NiAl (CsCl prototype) with Ni replaced by Si at the Σ5 [001](210) STGB, segregant areal density 1.36 nm^-2 by DFT (PBEsol) (remark: not checked against measurements) => E_seg at the most stable site vs. the same site type in bulk NiAl (negative if bound) -1.29 eV